| Crystal | Theory | Result |
|---|---|---|
| TlErS2(0001) with an In4Sn3O12(001) overlayer | r2SCAN+rVV10 | work of separation 0.54 J/m2; minimum atom–atom distance between film and substrate 2.38 Å; interface dipole potential step ΔV 1.17 eV |
| CdSiAs2(110) with a CdGeAs2(110) overlayer | r2SCAN+rVV10 | work of separation 1.48 J/m2; d_min across the interface 2.35 Å; interfacial dipole shift -0.01 eV |